Calculated properties

crystal & symmetry & case & theory & 50% quantile of the κ$_{L}$-weighted phonon frequency distribution for a 100 nm grain size [cm-1] & 90% quantile of the κ$_{L}$-weighted phonon frequency distribution for a 100 nm grain size [cm-1] \\
\hline
trigonal MgMnAsO$_{6}$ & P$\bar{3}$1c & at T = 600 K & r2SCAN+U & 115 & 230 \\
Ca4P6N12S & I-43m & at 300 K & r²SCAN & 144 & 500 \\
rhombohedral LuZnPO & R$\bar{3}$m & at T = 300 K & r²SCAN & 75 & 141 \\
orthorhombic AgScSnS$_{4}$ & Imma & at T = 300 K & r²SCAN & 45 & 206 \\
orthorhombic GaCrS$_{3}$ & Pnma & at T = 300 K & r²SCAN & 85 & 161 \\
YH2Br & P-3m1 & at 300 K & r2SCAN+rVV10 & 90 & 187 \\
rhombohedral magnesium telluride (MgTe) & R$\bar{3}$m & at T = 300 K & r2SCAN+rVV10 & 44 & 84 \\
monoclinic Cu$_{2}$ZnSiTeSe$_{3}$ & Cm & at T = 300 K & r²SCAN & 45 & 92 \\
NaFeGe2O6 & C2/c & at 600 K & r2SCAN+U & 75 & 336 \\
monoclinic Ga$_{4}$TiO$_{8}$ & C2/m & at T = 600 K & r²SCAN & 113 & 290 \\
rhombohedral NaCrSe$_{2}$ & R$\bar{3}$m & at T = 600 K & r²SCAN & 91 & 156 \\
monoclinic CsGdP$_{4}$O$_{12}$ & P2$_{1}$/c & at T = 300 K & r²SCAN & 50 & 467 \\
orpiment (As2S3) & P21/c & at 300 K & r2SCAN+rVV10 & 55 & 118 \\
AuInCr4S8 & F-43m & at 600 K & r²SCAN & 130 & 210 \\
orthorhombic PtSiSb & Pbca & at T = 600 K & r²SCAN & 69 & 115 \\
tetragonal Cu$_{2}$MgGeSe$_{4}$ & I$\bar{4}$2m & at T = 300 K & r²SCAN & 44 & 101 \\
rhombohedral Sr₃US₆ (strontium uranium sulfide) & R-3c & 600 K & r2SCAN+rVV10 & 43 & 289 \\
orthorhombic κ-gallia & - & at T = 600 K & r²SCAN & 62 & 283 \\
monoclinic SrNiPuO$_{6}$ & C2/c & at T = 600 K & r2SCAN+U & 61 & 257 \\
monoclinic BaCa(HPO$_{4}$)$_{2}$ & P2$_{1}$/c & at T = 300 K & r²SCAN & 48 & 272 \\
orthorhombic ZnNiSnO$_{4}$ & Imma & at T = 600 K & r2SCAN+U & 83 & 216 \\
monoclinic CuMg$_{2}$V$_{2}$O$_{8}$ & P2$_{1}$/c & at T = 300 K & r²SCAN & 87 & 265 \\
monoclinic BaMn(PO$_{4}$)F$_{2}$ & P2$_{1}$/c & at T = 300 K & r2SCAN+U & 66 & 337 \\
NASICON-type magnesium titanium phosphate & - & at T = 300 K & r²SCAN & 77 & 270 \\